Computed values

Task: estimate the ωB97M-V//ωB97X-D3(BJ) result for an intermediate of the gas-phase ligand exchange Ir(acac)(CO)2 + Al(CH3)2Cl → IrCl(CO)2 + Al(acac)(CH3)2 (singlet, with both the old and the new bonds; acac: acetylacetonate) (remark: not checked against measurements).
Answer: H − H(separated reactants) at 298 K -82.9 kJ/mol

Task: estimate the PW6B95-D3(BJ)//ωB97X-D3(BJ) result for the gas-phase ligand exchange Al(CH3CH(CH3)O)(CH3)2 + Si2H6 → AlH(CH3CH(CH3)O)(CH3) + CH3SiH2SiH3 (remark: not checked against measurements).
Answer: ΔH<sub>rxn</sub> at 298 K 5.3 kJ/mol